Computed values

ZnK₂GeCl₆ [R3], (101̄0) plane strained biaxially by +3%, remaining dimensions unchanged by DFT (PBEsol) → elastic strain energy 2.342 meV atom⁻¹, ⟨σ_∥⟩ (tension positive) 0.401 GPa
La4Ga2N [I4/mmm] by HSE06 hybrid DFT → theoretical energy band gap 0.00 eV
SnCs₂P₂ [Ibam] by MACE-MPA-0+D3(BJ) (machine-learned potential) → lowest optical-branch frequency at the BZ center (negative for an imaginary mode) 38.61 1/cm
NbKRb₂O₄ [I4̄2m] by SevenNet-l3i5+D3(BJ) (machine-learned potential) → VRH shear modulus G 8.99 GPa, isotropic Young's modulus in the Voigt–Reuss–Hill (VRH) scheme 24.82 GPa, single-crystal elastic constant C11 41.82 GPa, single-crystal elastic constant C12 28.79 GPa, single-crystal elastic constant C13 29.54 GPa, single-crystal elastic constant C33 56.56 GPa
AlIn₂P₃ [P3m1] by r2SCAN meta-GGA (remark: without LO-TO splitting) → highest phonon wavenumber at q = 0 (without LO–TO splitting) 433 1/cm
In3Ir2Ag [P4/mmm] by r2SCAN meta-GGA → lowest optical-branch frequency at the BZ center (negative for an imaginary mode) 33.39 1/cm
GeH4 [C2/c], at 8 GPa by HSE06+BSE → binding energy of the first direct exciton 0.445 eV, n at 589 nm including e–h interaction 2.207
ordered CaS₀.₅Se₀.₅ [R3̄m], (0001) biaxial strain, ε = +0.75% by OFR2 → cell volume per atom 24.1 A^3/atom
La₄Se₃O₄ [Amm2], (010) biaxial strain, ε = -0.8% by r2SCAN meta-GGA → elastic strain energy 1.236 meV atom⁻¹, ⟨σ_∥⟩ (tension positive) -1.179 GPa
YScGa2N4 [P4/mmm] by HSE06 hybrid DFT → theoretical energy band gap 0.00 eV
Sr₃NF₃ [P2₁/m] by MS1 → electron effective mass 0.49 m_e
Z-phase CrTaN, (001) biaxial strain, ε = +1.5% by r2SCAN meta-GGA → cell volume per atom 11.3 A^3/atom
Fe4SbAs [Imma] by r2SCAN meta-GGA → magnetic moment 1.81 μB/atom
antifluorite lithium telluride by DFT (PBEsol) → mean high-frequency relative permittivity 5.070, long-wavelength index of refraction (isotropic average) 2.252, birefringence Δn (n_e − n_o) 0.000
MoV₂HfO₆ [R3] by HSE06 hybrid DFT (remark: doubtful) → magnetic moment 0.20 μB/atom
Al₃WTa₂ [R3̄m], lattice parameters set to Hf₂WAl₃ values by DFT (PBEsol) → density of states N(E) averaged over approximately E_F ± 0.2 eV 0.678 states/eV per atom, polarization-averaged intraband plasma energy 3.690 eV, ω_p (basal plane) 3.688 eV, bare c-axis plasma frequency ω_p,c 3.695 eV, ⟨ρλ⟩ (orientational average) 13.90 10⁻¹⁶ Ω m², bulk resistivity × MFP, basal plane 14.03 10⁻¹⁶ Ω m²